DFT results

When a free-standing 1.04 nm diameter [110] nanowire of Au (Fm-3m) (14 atoms per repeat) is calculated with PBEsol on rescaled r2SCAN geometries, the density of states at the Fermi level is 0.423 states/(eV atom).
When substitutional F at the O site in a-InGaZnO with In:Ga:Zn = 1:2:1 (O site originally coordinated by Ga (1.85 Å), Zn (1.94 Å) and In (2.27 Å), E_F at the CBM, referenced to ½F2 and ½O2) is calculated with HISS (remark: a learned potential made the glass; not checked against measurements; one site in one model), the defect formation energy E^f[X^q] for q = +1 is -0.63 eV and the defect formation energy E^f[X^q] for q = -1 is 0.21 eV.
When an In atom (with a share of the trapped electrons; neighbours O at 2.13, 2.20, 2.22, 2.28 and 2.59 Å; nearest metal In at 2.87 Å; 2.07 Å from the defect) at an O vacancy (charge 0; the missing O was bonded to 2 In and 2 Ga; nearest metals In at 2.1 Å, In at 2.1 Å, Ga at 2.1 Å, Ga at 2.4 Å and In at 3.5 Å) in a-In–Ga–Zn–O with cation ratio In:Ga:Zn = 3:2:1 is calculated with HSE06 ΔSCF on r2SCAN geometries (remark: not checked against measurements; a learned potential made the glass), the In 3d chemical shift in binding energy, referenced to the average of all In sites in the defect-free film is -0.58 eV.
We ran r2SCAN + transition-state theory with r2SCAN vibrations on the point defect Al_i in tetragonal Al3V (I4/mmm, #139) (D0_22 structure) (remark: this method missed its lab check on diffusion in compounds; uses lower magnetic states in which it wasn't relaxed) and found that its log10 of the defect diffusivity in the basal plane in cm²/s at 300 °C is -9.8.
We ran PBE0-D3(BJ)//ωB97X-D3(BJ) on the pre-reactive complex for gas-phase ligand exchange between NbCl5 and SiH3N(CH3)2 to give Nb(N(CH3)2)Cl4 and SiH3Cl (singlet state) (remark: not checked against measurements) and found that its relative enthalpy at 298 K (vs. separated reactants) is -71.6 kJ/mol.
We ran PBEsol on r2SCAN+rVV10 geometries on a substrate-free alpha-Al2O3 film (R-3c corundum) with (10-10) orientation and 12 layers of cations (hkl for a 4.8 × 4.8 × 13.0 Å cell, adsorbate-free, in-plane cell optimized, areas quoted as cleaved) (remark: not checked against measurements) and found that its γ_surf (mean of both faces) is 2.3 J/m2, its energy relative to the bulk α (corundum, R-3c) phase is 366.7 meV per cation and its absolute difference in E_vac between the top and bottom surfaces is 0.00 eV.
When atomic Si on the stepped Ir(211) surface (1.4 Si/nm², most stable site) is calculated with rev-vdW-DF2, the maximal displacement magnitude among host atoms is 0.14 Å and the host-lattice distortion energy E_dist is 0.20 eV.
When the point defect Ni_Mo in bcc Mo is calculated with RPBE (remark: the same calculation in PBEsol missed its lab check), the defect relaxation volume is -3.8 Å3, the formation energy sensitivity to equibiaxial tensile strain in the (110) plane, ∂E_form/∂ε is 66 meV/% and the strain derivative of the defect formation energy under uniaxial tension along [100] is 30 meV/%.
We ran HSE06 on r2SCAN+rVV10 geometries on polar orthorhombic (Pca21) HfO2 with Ce on 18.8% of the cation sites (stress-free, one quasi-random Hf26Ce6O64 cell, uniform polarization reversal through the tetragonal structure) and found that its calculated energy gap (at the transition state) is 3.9 eV.
When an unsupported (101) thin film of I41/amd anatase TiO2 with a thickness of 4 metal-atom layers (peroxo groups on both faces, from 2 extra O on each per 39 Å², 2×1 cell) is calculated with one-shot HSE06 on r2SCAN+rVV10 orbitals and geometries (remark: not checked against measurements; these methods wrongly put other TiO2 phases below rutile), the total energy minus the energies of bulk rutile (P42/mnm) and isolated O2 at 0 K is 326.5 meV per cation and the E_rel of the parent bulk (ref. bulk rutile, P42/mnm) is -90.5 meV per cation.
When an (010)-oriented 180° domain boundary in polar orthorhombic Hf0.5Zr0.5O2, space group Pca2_1 (with the tetragonal pattern reversed and the polar layers shifted by half a cell, cations ordered in planes that alternate along a) is calculated with LDA on r2SCAN+rVV10 geometries (remark: not checked against measurements), the domain wall energy is 363.2 mJ/m² and the areal energy barrier for the whole domain wall to move by one step, oxygen not leaving its cation tetrahedron is 334.3 mJ/m².
When an O atom (bonded to 2 Ga and 1 Zn; 3.51 Å from the defect) at interstitial H (charge +1; as a hydroxyl; nearest metals Zn at 2.4 Å, Zn at 2.5 Å, Zn at 2.5 Å, Zn at 2.6 Å and Ga at 2.8 Å) in a-In–Ga–Zn–O with cation ratio In:Ga:Zn = 1:3:6 is calculated with LAK on r2SCAN geometries (remark: such values missed their lab check; a learned potential made the glass), the ¹⁷O quadrupole coupling constant (C_Q) is 4.57 MHz.